At the PET-OMAD-S (machine-learned potential) level, cubic Te₃Se in No. 229 shows a bulk modulus of 55 GPa.

At the MACE-MPA-0 (machine-learned potential) level, trigonal NiCuAl₃ in No. 156 shows a bulk modulus of 130 GPa.

At the PET-OMat-S (machine-learned potential) level, trigonal Al₂NP in No. 156 shows a bulk modulus of 113 GPa.

According to PBEsol, TiAlN2 in P3m1 has a bulk modulus of 200 GPa.